* rhombohedral zinc chloride (ZnCl<sub>2</sub>) [R-3m]: mBJ (remark: doubtful) effective mass of electrons 0.79 m0